With r2SCAN, we obtain for Pd on Si's site in β-Si3N4 (P63/m) (net spin 2 μB at charge -2 and 1 μB at charge -3) (remark: one vibration describes it poorly; such values missed their lab check) a mean number of phonons emitted (Huang–Rhys factor) on relaxing in charge state -2 from the charge -3 geometry of 59, an effective phonon energy at charge -2, -2/-3 configuration coordinate of 24 meV, a mean number of phonons emitted (Huang–Rhys factor) on relaxing in charge state -3 from the charge -2 geometry of 25, an effective phonon energy at charge -3, -2/-3 configuration coordinate of 30 meV, a luminescence band width at 0 K for capture of an electron by the defect with charge -2 of 0.40 eV and a PL FWHM (0 K, hole capture, initial charge -3) of 0.47 eV.

With r2SCAN, we obtain for interstitial Ir in α-quartz SiO2 (P3221) (net spin 0 μB at charge -1 and 1 μB at charge -2, in a metastable form at charge -2) (remark: one vibration describes it poorly; one charge would lose its carrier to a band; such values missed their lab check) a mean number of phonons emitted (Huang–Rhys factor) on relaxing in charge state -1 from the charge -2 geometry of 61, an effective phonon energy at charge -1, -1/-2 configuration coordinate of 22 meV, an effective phonon energy at charge -2, -1/-2 configuration coordinate of 23 meV and a PL FWHM (0 K, hole capture, initial charge -2) of 0.51 eV.

Calculations on a substitutional Si impurity at the Hf site (Si$_{\mathrm{Hf}}$) in m-HfO$_{2}$ (total magnetic moment 0 μB for q = 0 and 1 μB for q = -1, metastable configuration at q = 0) with HISS (remark: one vibration describes it poorly; from an extrapolated curve; such values missed their lab check) yield a mean number of phonons emitted (Huang–Rhys factor) on relaxing in charge state -1 from the charge 0 geometry of 93.

Calculations on a substitutional Ru impurity at the Al site (Ru$_{\mathrm{Al}}$) in alpha-Al$_{2}$O$_{3}$ (total magnetic moment 2 μB for q = -3 and 1 μB for q = -4, metastable configuration at q = -3) with HSE06 (remark: one charge is never the lowest (negative U); an unsure charge correction; one vibration describes it poorly; from an extrapolated curve; such values missed their lab check) yield a mean number of phonons emitted (Huang–Rhys factor) on relaxing in charge state -4 from the charge -3 geometry of 49.

Calculations on a substitutional C impurity at the O site (C$_{\mathrm{O}}$) in beta-Ga$_{2}$O$_{3}$ (at the O site with 3 Ga neighbors (average distance 1.87 Å), spin moment 1 μB in the +5 charge state and 0 μB in the +4 charge state) with HISS (remark: it has rearranged away from the named sites; the same atoms are lower as another defect; an unsure charge correction; one vibration describes it poorly; such values missed their lab check) yield a mean number of phonons emitted (Huang–Rhys factor) on relaxing in charge state +5 from the charge +4 geometry of 65, an effective phonon energy at charge +5, +5/+4 configuration coordinate of 21 meV, a mean number of phonons emitted (Huang–Rhys factor) on relaxing in charge state +4 from the charge +5 geometry of 93, an effective phonon energy at charge +4, +5/+4 configuration coordinate of 25 meV and a luminescence band width at 0 K for capture of an electron by the defect with charge +5 of 0.39 eV.

With HISS, we obtain for a F interstitial adjacent to a vacancy (F$_{\mathrm{i}}$–V$_{\mathrm{Si}}$) in Si (spin state with total moment 0 μB for defect charge +1 and 1 μB for defect charge 0) (remark: one vibration describes it poorly; such values missed their lab check) a mean number of phonons emitted (Huang–Rhys factor) on relaxing in charge state +1 from the charge 0 geometry of 19, an effective phonon energy at charge +1, +1/0 configuration coordinate of 16 meV, a mean number of phonons emitted (Huang–Rhys factor) on relaxing in charge state 0 from the charge +1 geometry of 0.59, an effective phonon energy at charge 0, +1/0 configuration coordinate of 12 meV, a luminescence band width at 0 K for capture of an electron by the defect with charge +1 of 0.07 eV and a PL FWHM (0 K, hole capture, initial charge 0) of 0.05 eV.